## ordered Sn₀.₄Si₀.₁Ge₀.₅ in #160
PET-OMAD-S (machine-learned potential) results
formation energy per atom: 0.08 eV per atom